Computed values

LDA predicts that ZrSnTi2Te8 (C2/m) (remark: doubtful: it includes the strain energy of another functional's geometry) has an energy of mixing from ZrTiTe4 and SnTiTe4 in the P2/m structure of 29.00 meV/atom.